First-principles data

* O vacancy with 2 La substituting for 2 adjacent Hf near the monoclinic HfO2(001)/amorphous SiO2 interface, 0.7 Å into the monoclinic HfO2 from interface 1: HISS (remark: one site in one model; a metastable level in HSE06; involves a charge at which the stack's own anions bond to each other; the same calculation in HSE06 missed its lab check) (+2/+1) charge transition level above the VBM of monoclinic HfO2 1.31 eV